{"formula": "3C-carborundum", "case": "Zn at the Si position (Zn_Si), in its lowest form at each charge", "xc": "r2SCAN", "remark": "not checked against measurements", "lowest principal elastic dipole moment at charge 0 (positive sign: defect expands the lattice) [eV]": 4.2, "middle principal value of the elastic dipole tensor Pij at q = 0 (positive = expands the crystal) [eV]": 4.5, "highest principal component of the elastic dipole tensor, P_max (charge state 0, positive for expansion of the host) [eV]": 11.4}
{"formula": "monoclinic Ga₂O₃", "case": "substitutional Tc on the Ga site, minimum-energy configuration at every charge state", "xc": "HSE06", "remark": "the supercell may bias an open shell's anisotropy; not checked against measurements", "lowest principal value of the elastic dipole tensor for q = +1, EF = E_VBM (positive = expansive) [eV]": 2.8, "intermediate principal value of the elastic dipole tensor (positive = expansive) for charge state +1, Fermi level at the VBM [eV]": 4.5, "most positive principal value of the elastic dipole tensor for charge state +1, Fermi level pinned at the VBM (positive for an expansive defect) [eV]": 5.0}